Computed values

cadmium-doped zinc blende ZnS, 41.7 at.% on the cation sublattice, stress-free, one quasi-random Zn28Cd20S48 cell / r2SCAN meta-GGA (remark: the same calculation in HSE06 missed its lab check) / calculated band gap (counting any defect levels) 2.1 eV
tetragonal (P42/nmc) Hf0.5Zr0.5O2 with Si on 3.12% of the cation sites and uncompensated vacancies on 3.12% of the O sites, stress-free, one quasi-random Zr16Hf15SiO62 cell / HSE06 on r2SCAN+rVV10 geometries (remark: not checked against measurements) / calculated band gap (counting any defect levels) 1.6 eV
rock salt AlN with Be on 12.5% of the cation sites and Ge on 12.5% of the cation sites, stress-free, one quasi-random Al36Be6Ge6N48 cell / HSE06 on r2SCAN+rVV10 geometries (remark: this method missed its lab check) / calculated band gap (counting any defect levels) 4.1 eV
layered hexagonal (held flat) ZnO with Co on 16.7% of the cation sites, stress-free, one quasi-random Zn40Co8O48 cell / HSE06 on r2SCAN+rVV10 geometries (remark: this method missed its lab check; a structure has almost no gap, so the k-mesh may be too coarse) / calculated band gap (counting any defect levels) 2.1 eV
SnSSe(Se-Sn-S)/SnSe₂ in AbC BcA stacking, SnSSe on top and its atoms listed from the bottom, sites lettered from the bottom, anions in capitals, strained to a common lattice / HSE06 on r2SCAN+rVV10 geometries (remark: not checked against measurements) / calculated band gap 1.2 eV
polar orthorhombic HfO₂ (space group 29) with cation-site La at 12.5% and compensating O vacancies on 3.12% of the O sublattice, (001) film at 0% biaxial strain, one quasi-random Hf28La4O62 cell, lowest unconstrained path found for polarization reversal in 32 formula units / HSE06 on r2SCAN+rVV10 geometries / calculated band gap (at the transition state) 4.8 eV
polar orthorhombic Hf₀.₅Zr₀.₅O₂ (space group 29) with cation-site Sr at 3.12% and compensating O vacancies on 1.56% of the O sublattice, (001) film at -1% biaxial strain, one quasi-random Zr16Hf15SrO63 cell, uniform polarization reversal through the tetragonal structure / HSE06 on r2SCAN+rVV10 geometries / calculated band gap (at the transition state) 5.5 eV
wurtzite AlN with Mg on 12.5% of the cation sites and Hf on 12.5% of the cation sites, with the dopants filling adjacent basal planes in turn, stress-free, Al36Mg6Hf6N48 cell, lowest unconstrained path found for polarization reversal in 48 formula units / HSE06 on r2SCAN+rVV10 geometries / calculated band gap (at the transition state) 3.5 eV
polar orthorhombic ZrO₂ (space group 29) with cation-site In at 6.25% and compensating O vacancies on 1.56% of the O sublattice, clamped to the polar phase's (111) plane at +2% biaxial strain, in its own lowest orientation, one quasi-random Zr30In2O63 cell / HSE06 on r2SCAN+rVV10 geometries (remark: not checked against measurements) / calculated band gap (counting any defect levels) 5.0 eV
layered hexagonal phase of Zn₀.₆₇Mg₀.₃₃O with lanthanum on 12.5% of the cation sites and a compensating cation-vacancy concentration of 6.25% of those sites, constrained to stay flat, stress-free, one quasi-random Zn23Mg16La6O48 cell / HSE06 on r2SCAN+rVV10 geometries (remark: this method missed its lab check) / calculated band gap (counting any defect levels) 3.2 eV
antipolar Pbca phase of HfO₂ with Y and Nb substituted on 6.25% and 6.25% of the cation sites, respectively, clamped to the polar phase's (001) plane at +2% biaxial strain, in its own lowest orientation, one quasi-random Hf28Y2Nb2O64 cell / HSE06 on r2SCAN+rVV10 geometries (remark: not checked against measurements) / calculated band gap (counting any defect levels) 4.6 eV
bilayer of GaSe-type Ga2SSe (S-Ga-Ga-Se from the bottom) on H-MoTe2 in AbA BccB stacking, sites lettered from the bottom, anions in capitals, strained to a common lattice / rev-vdW-DF2 (remark: not checked against measurements) / calculated band gap 1.0 eV
wurtzite AlN with Ca on 8.33% of the cation sites and Zr on 8.33% of the cation sites, (0001) film at 0% biaxial strain, one quasi-random Al40Ca4Zr4N48 cell, uniform polarization reversal through the layered hexagonal structure / HSE06 on r2SCAN+rVV10 geometries / calculated band gap (at the transition state) 2.6 eV
non-polar orthorhombic Hf₀.₇₅Zr₀.₂₅O₂ (space group Pbcn) doped with 3.12 cat.% Ca and charge-balanced by oxygen vacancies on 1.56% of oxygen sites, stress-free, one quasi-random Hf23Zr8CaO63 cell / r2SCAN meta-GGA (remark: not checked against measurements) / calculated band gap (counting any defect levels) 4.2 eV
m-phase Hf₀.₅Zr₀.₅O₂ (P21/c) containing barium at 6.25% and tungsten at 6.25% of all cations, stress-free, one quasi-random Hf14Zr14Ba2W2O64 cell / r2SCAN meta-GGA (remark: not checked against measurements) / calculated band gap (counting any defect levels) 3.1 eV
polar orthorhombic (Pca21) HfO2 with Si on 6.25% of the cation sites and Sn on 6.25% of the cation sites, stress-free, one quasi-random Hf28Si2Sn2O64 cell, uniform polarization reversal with oxygen crossing the cation planes, through Pbcm / HSE06 on r2SCAN+rVV10 geometries (remark: the polar phase is strongly distorted) / calculated band gap (at the transition state) 5.2 eV
Mg and Ta co-doped wurtzite GaN (16.7% and 8.33% of cation sites, respectively), stress-free, one quasi-random Ga36Mg8Ta4N48 cell, lowest unconstrained path found for polarization reversal in 48 formula units / HSE06 on r2SCAN+rVV10 geometries / calculated band gap (at the transition state) 2.9 eV
Ba-substituted m-phase Hf₀.₂₅Zr₀.₇₅O₂ (P21/c) with a Ba cation fraction of 3.12% and a compensating O-vacancy fraction of 1.56%, stress-free, one quasi-random Zr24Hf7BaO63 cell / HSE06 on r2SCAN+rVV10 geometries (remark: not checked against measurements) / calculated band gap (counting any defect levels) 5.3 eV
polar orthorhombic (Pca2_1) ZrO₂, Ca on 3.12% of cation sites, compensating O vacancies on 1.56% of O sites, uncompensated O vacancies on 3.12% of O sites, stress-free, one quasi-random Zr31CaO61 cell, uniform polarization reversal through the tetragonal structure / HSE06 on r2SCAN+rVV10 geometries / calculated band gap (at the transition state) 2.0 eV
bilayer of GaSe-type Ga2SSe (S-Ga-Ga-Se from the bottom) on GaSe in AbbA BaaB stacking, sites lettered from the bottom, anions in capitals, strained to a common lattice / HSE06 on r2SCAN+rVV10 geometries (remark: not checked against measurements) / calculated band gap 2.5 eV
polar orthorhombic (Pca21) HfO2 with Na on 6.25% of the cation sites and compensating vacancies on 4.69% of the O sites, stress-free, one quasi-random Hf30Na2O61 cell / DFT (PBEsol) (remark: not checked against measurements) / calculated band gap (counting any defect levels) 3.9 eV
layered hexagonal (held flat) GaN with Mg on 16.7% of the cation sites and Hf on 16.7% of the cation sites, clamped to the wurtzite phase's (0001) plane at -2% biaxial strain, one quasi-random Ga32Mg8Hf8N48 cell / HSE06 on r2SCAN+rVV10 geometries (remark: this method missed its lab check) / calculated band gap (counting any defect levels) 2.7 eV
HfO₂ (orthorhombic, Pca21, polar) with 3.12% of the anions replaced by Se, stress-free, Hf32O62Se2 cell / HSE06 on r2SCAN+rVV10 geometries (remark: not checked against measurements) / calculated band gap (counting any defect levels) 3.6 eV
polar orthorhombic ZrO₂ (space group 29) with cation-site Be at 3.12% and compensating O vacancies on 1.56% of the O sublattice, (111) film at 0% biaxial strain, one quasi-random Zr31BeO63 cell, uniform polarization reversal with oxygen crossing the cation planes, through Pbcm / HSE06 on r2SCAN+rVV10 geometries / calculated band gap (at the transition state) 4.7 eV
Al₀.₆₇Sc₀.₃₃N:Y (16.7 cat%), layered hexagonal structure with the layers fixed flat, clamped to the wurtzite phase's (0001) plane at 0% biaxial strain, one quasi-random Al24Sc16Y8N48 cell / r2SCAN meta-GGA (remark: the same calculation in HSE06 missed its lab check) / calculated band gap (counting any defect levels) 1.4 eV
gadolinium and fluorine co-doped monoclinic HfO₂ (P21/c) with cation-site and anion-site dopant fractions of 12.5% and 6.25% respectively, stress-free, one quasi-random Hf28Gd4O60F4 cell / HSE06 hybrid DFT (remark: not checked against measurements; 4f levels left out) / calculated band gap (counting any defect levels) 5.9 eV
Be and Ti co-doped wurtzite GaN (12.5% and 12.5% of cation sites, respectively), stress-free, one quasi-random Ga36Be6Ti6N48 cell, lowest unconstrained path found for polarization reversal in 48 formula units / HSE06 on r2SCAN+rVV10 geometries / calculated band gap (at the transition state) 2.8 eV
HfO₂, tetragonal, S.G. P42/nmc, 12.5% of cation sites occupied by Ce, clamped to the polar phase's (001) plane at -2% biaxial strain, in its own lowest orientation, one quasi-random Hf28Ce4O64 cell / r2SCAN+rVV10 (remark: not checked against measurements; the tetragonal cell is distorted, and is tetragonal only on average) / calculated band gap (counting any defect levels) 2.4 eV
antiparallel two-layer stack with HfSe₂ below, MgBr₂ above and atomic planes ordered AbC BaC from the bottom up, sites lettered from the bottom, anions in capitals, strained to a common lattice / r2SCAN+rVV10 (remark: not checked against measurements) / calculated band gap 1.0 eV
Nd-doped antipolar orthorhombic Pbca HfO₂ with 6.25% Nd on the cation sites and 1.56% charge-compensating O vacancies on the O sites, clamped to the polar phase's (111) plane at +2% biaxial strain, in its own lowest orientation, one quasi-random Hf30Nd2O63 cell / HSE06 on r2SCAN+rVV10 geometries (remark: not checked against measurements; 4f levels left out) / calculated band gap (counting any defect levels) 5.9 eV
rutile TiO₂ codoped with 1 Ga_Ti and 1 Sb_Ti per 16 f.u., lowest arrangement found, stress-free, space group Fmm2 / HSE06 on r2SCAN+rVV10 geometries (remark: not checked against measurements) / calculated band gap 3.4 eV
layered hexagonal phase of AlN with silicon on 6.25% of the cation sites and a compensating cation-vacancy concentration of 2.08% of those sites, constrained to stay flat, clamped to the wurtzite phase's (0001) plane at 0% biaxial strain, one quasi-random Al44Si3N48 cell / r2SCAN+rVV10 (remark: the same calculation in HSE06 missed its lab check) / calculated band gap (counting any defect levels) 3.9 eV